Fe5Pb (P-3m1) by DFT (PBEsol) → bulk modulus 154 GPa
SrSnF6 (Fm-3m) by PET-MAD-S 1.6 (machine-learned potential) → bulk modulus 52 GPa
ordered Sc2Se0.5S2.5 (Pm, #6) by DFT (PBEsol) → bulk modulus 45 GPa
magnesium platinum zinc germanide Mg3PtZn3Ge2 (P-62m, #189) by DFT (PBEsol) → bulk modulus 81 GPa
Ca-Mg-Zn-Al compound CaMgZn2Al2 (P-3m1, #164) by DFT (PBEsol) → bulk modulus 55 GPa
lithium lanthanum rhodium oxide Li2LaRhO4 (P2/m, #10) by DFT (PBEsol) → bulk modulus 90 GPa
GaPTe2Se2 (P1, #1) by PET-OMAD-S (machine-learned potential) (remark: doubtful: it relaxed to a cell whose proportions differ from the given one's by over 8%) → bulk modulus 20 GPa
Ru6GeSi2 (P-62m, #189) by DFT (PBEsol) → bulk modulus 264 GPa
Sc-Cu-Al compound ScCu4Al (F-43m, #216) by WC → bulk modulus 142 GPa
B2AsBi (P-4m2, #115) by r2SCAN meta-GGA → bulk modulus 106 GPa
Cu2CdGeS2Se2 (Fmm2) by PET-MAD-S 1.6 (machine-learned potential) → bulk modulus 64 GPa
Ga2MgS2Te2 (C2, #5) by DFT (PBEsol) → bulk modulus 35 GPa